Computed values

(001)-oriented monoclinic HfO2 with an aminated surface of 3.8 NH2 bridges and 3.8 OH bridges per nm², reaction N-H* + Ru(tmm)(CO)3 → N-Ru(CO)3(tmm·H)* (Ru(tmm)(CO)3 = tricarbonyl(trimethylenemethane)ruthenium), A = 1.06 nm², P = 10 Pa | transition-state theory on optB88-vdW//r²SCAN+rVV10 (remark: r2SCAN+rVV10 missed its lab check on sticking probabilities; a lower, reacted state exists; the slab has a lower form; with estimated vibrations) | log k (base 10, k in s⁻¹) for the surface reaction from the adsorbed state at 250 °C: -1.0
product state of O-H* + CoCp(CO)2 → O-Co(CO)2* + CpH on a-SiO2 at 4.1 OH nm⁻², reaction Co(CO)2* + H2 → CoH(CO)2* + H* (with that H on an atom that held the fragment), surface cell area 1.45 nm² | optB88-vdW//r²SCAN+rVV10 (remark: not checked against measurements; one patch of a glass that a learned potential made; other bonds change too; the precursor's own reaction is doubtful; the slab has a lower form) | energy of the adsorbed products relative to the separated reactants: 0.20 eV
pristine (100) surface of TiN, reaction [C6H6N]* + TiBr4 → Br* + [C6H6N]TiBr3 at a full inhibitor layer of aniline (bound by aniline → C6H6N* + ½ H2; 4.5 per nm²), A = 1.78 nm², P = 10 Pa | transition-state theory on r²SCAN+rVV10 (remark: not checked against measurements; other bonds change too; with estimated vibrations) | log10 of the net rate per site in s⁻¹ at 250 °C, ignoring competing reactions: -15.8 | log10 of the net rate per site in s⁻¹ at 400 °C, ignoring competing reactions: -12.5 | log10 of the net rate per site in s⁻¹ at 550 °C, ignoring competing reactions: -10.4